Computed values

C10H8N6O4Tl2 in P21/c by r2SCAN+rVV10 → mean Bader charge (Tl) 0.85 e, mean Bader charge (C) 0.76 e, mean Bader charge (O) -0.96 e, mean Bader charge (N) -1.01 e, mean Bader charge (H) 0.07 e
Ac3OsBr3 in P21/m by r2SCAN+rVV10 → mean Bader charge (Ac) 1.61 e, mean Bader charge (Os) -2.42 e, mean Bader charge (Br) -0.81 e